Sc3ReO (space group Cmcm) by DFT (r2SCAN) -> shear modulus 58 GPa, modulus of elasticity in tension 152 GPa
CrZr2O6 (space group P-1) by Boltzmann equation in r²SCAN+U (remark: without scattering by spins) -> ratio of κph along the most conductive direction to that along the least conductive (300 K, Boltzmann equation, r²SCAN+U) 1.49, r2SCAN+U BTE phonon thermal conductivity κph in the direction of poorest heat conduction at 300 K 6.94 W/m-K, mean phonon thermal conductivity κph at 300 K calculated using r2SCAN with a Hubbard U correction 8.80 W/m-K
HfCr2 (space group Fd-3m) by DFT (r2SCAN) -> bulk elastic modulus 63 GPa
NaSc3Se4 (space group R-3m), (0001) surface by DFT (r2SCAN) -> electron work function 1.5 eV
K3Cu3P2 (space group R-3m) by DFT (r2SCAN) -> shear modulus 14 GPa, modulus of elasticity in tension 36 GPa
CuInSnSe4 (space group I-4) by HSE06 with spin-orbit coupling -> theoretical band gap 1.2 eV; vs measured: CuInSnSe4 (tetragonal): band gap = 0.71 eV
Sc4GeS2 (space group Cmcm) by DFT-PBEsol -> electrical resistivity at 300 K 101 μΩ cm
calcite-type vanadium borate(10-14) by DFT (r2SCAN) -> ionization potential 5.3 eV
SiTeS (space group P21/c) by strained cells' levels (r²SCAN, without spin-orbit coupling) -> electron deformation potential 0.8 eV
Ca5MnO6 (space group C2/m) by DFT (r2SCAN) -> shear modulus 76 GPa, modulus of elasticity in tension 190 GPa
AgCuHgSiTe4 (space group I-4) by perturbation theory (r²SCAN) -> electronic dielectric constant supplied to AMSET 11.9
Sn4As3 (space group R-3m) by DFT (r2SCAN) -> transport spin polarisation Pt (negative for minority spin) 0.00 %, minimum plasma energy ħω_p over all directions 3.77 eV, free-carrier plasma frequency along the direction where it is highest 5.40 eV, electron mean free path–resistivity product λρ_0 19.5 10⁻¹⁶ Ω m², best-axis ρλ product 16.6 10⁻¹⁶ Ω m², resistivity times electron mean free path along the axis where the product is largest 29.6 10⁻¹⁶ Ω m²
Mg2Te3O8 (space group C2/c) by hybrid DFT (HSE06) -> cell volume per atom 15 Å3/atom
Sr4BiO7 (space group P21) by DFT (r2SCAN) -> E_form -2.3 eV/atom
InAsS (space group P21/m) by HSEsol -> theoretical band gap 0.0 eV
SrLu2S4 (space group Pnma) by DFT (r2SCAN) -> theoretical density 5.72 g/cm3, decomposition energy ΔEd (compound minus competing phases) -49 meV/atom, E_coh 5.60 eV/atom; vs measured: density = 5.84 g/cm³ (CaFe2O4 type, X-ray density)